Calculated properties

S1 Se3 Sn3 Te2 (P3m1, #156) by r2SCAN+D3(BJ) (remark: without LO-TO splitting) => highest optical phonon frequency at Γ 294 cm-1
Al1 Cu1 Ir1 Pd1 (F-43m, #216), +0.5% [110] uniaxial strain by HSE06 (remark: without LO-TO splitting) => highest optical phonon frequency at Γ 294 cm-1
TaMo2CrO6 (R3) by r2SCAN (remark: doubtful; without LO-TO splitting) => highest optical phonon frequency at Γ 635 cm-1
Al1 Ga4 Sr1 (P6/mmm, #191) by PET-OMAD-S (machine-learned potential) (remark: without LO-TO splitting) => highest optical phonon frequency at Γ 199 cm-1